First-principles data

Crystal  Space group  Functional  Mean Bader charge (Mg) [e]  Mean Bader charge (Ni) [e]  Mean Bader charge (Cr) [e]  Mean Bader charge (O) [e]
Mg14NiCrO16  P4/mmm  r2SCAN+U  1.74  1.04  1.56  -1.69